bare Co(0001), O atom (bonded to 3 Co of the surface) of reacted SOCl2 (split into S (on Co), O (on Co) and 2 × Cl (on Co)), coverage 1.19 per nm² | r2SCAN+rVV10 (remark: other products may be lower) | length of the shortest bond from oxygen to surface cobalt 1.85 angstrom | longest O–Co bond length to the surface 1.86 angstrom | Δz above the uppermost heavy atom of the adsorbate-free surface 1.2 angstrom